According to r2SCAN+rVV10, a surface Si atom (bonded to 2 H and 2 Si; 0.1 Å above the adsorbate-free surface's top heavy atom) beside reacted AlHMe2 (inserted into a surface Si-Si bond) on H-terminated Si(100)-(2×1) (one H per dimer atom) (surface coverage 0.85 nm⁻²) (remark: other products may be lower) has a Si-H bond length (min) of 1.49 Å, a largest bond length d(Si–H) of 1.52 Å and a bond length d(Si-Si) of 2.34 Å.
At the r2SCAN+rVV10 level, a Si atom (in SiH2; bonded to 2 H, and to N and 2 Ta of the surface) of reacted trisilylamine (split into SiH2 (on N and Ta), 3 × H (on Ta) and H4NSi2 (on N and Ta)) on clean cubic TaN(100) in a distorted geometry (surface coverage 0.65 nm⁻²) (remark: the thin slab distorts; the surface is metastable, as it has a lower form; other products may be lower) shows a Si-H bond length (min) of 1.49 Å, a largest bond length d(Si–H) of 1.71 Å, an adsorbate–surface Si–N bond length of 1.77 Å, a shortest adsorbate–surface Si–Ta distance of 2.61 Å, a longest Si–Ta bond length to the surface of 2.68 Å and a height above the topmost non-hydrogen atom of the adsorbate-free surface of 1.3 Å.
According to r2SCAN+rVV10, a Si atom (in H2ISi; bonded to 2 H and I, and to O of the surface) of the adsorbed product of the step O-H* + SiH2I2 → O-SiH2I* + HI on hydroxyl-covered (0001) face of alpha-Al2O3 bearing 15.3 bridged OH groups per square nanometre (surface coverage 0.73 nm⁻²) (remark: the product may have lower forms) has a Si-H bond length (min) of 1.46 Å, a largest bond length d(Si–H) of 1.48 Å, a length of the Si–I bond of 2.55 Å, an adsorbate–surface Si–O bond length of 1.62 Å and a height above the topmost non-hydrogen atom of the adsorbate-free surface of 1.6 Å.
According to r2SCAN+rVV10, a Si atom (bonded to 3 H, and to 2 Cu of the surface) of intact adsorbed Si2H6 on bare Cu(111) (coverage 1.14 per nm²) (remark: partly dissociated, with a bond stretched by over 18%; at best metastable, as a reacted form is lower) has a Si-H bond length (min) of 1.49 Å, a largest bond length d(Si–H) of 1.62 Å, a shortest adsorbate–surface Si–Cu distance of 2.33 Å, a longest Si–Cu bond length to the surface of 2.34 Å and a height above the topmost non-hydrogen atom of the adsorbate-free surface of 2.0 Å.
At the r2SCAN+rVV10 level, a Si atom (in SiH3; bonded to 3 H, and to 2 Ni and Si of the surface) of reacted SiH4 (split into SiH3 (on Ni and Si) and H (on Si)) on pristine NiSi(010) in the Pnma setting with b as the smallest lattice parameter (surface coverage 0.89 nm⁻²) (remark: the thin slab distorts; the surface is metastable, as it has a lower form; other products may be lower) shows a Si-H bond length (min) of 1.49 Å, a largest bond length d(Si–H) of 1.65 Å, a shortest adsorbate–surface Si–Ni distance of 2.31 Å, a longest Si–Ni bond length to the surface of 2.50 Å, a Si–Si bond length to the surface of 2.33 Å and a height above the topmost non-hydrogen atom of the adsorbate-free surface of 1.7 Å.
At the r2SCAN+rVV10 level, a Si atom (in C6H16NSi; bonded to 2 H and N, and to 3 Mo of the surface) of reacted SiH3(NiPr2) (split into C6H16NSi (on Mo) and H (on Mo)) on clean Mo(110) surface (surface coverage 0.89 nm⁻²) (remark: other products may be lower) shows a Si-H bond length (min) of 1.70 Å, a largest bond length d(Si–H) of 1.71 Å, a length of the Si–N bond of 1.70 Å, a shortest adsorbate–surface Si–Mo distance of 2.49 Å, a longest Si–Mo bond length to the surface of 2.53 Å and a height above the topmost non-hydrogen atom of the adsorbate-free surface of 1.9 Å.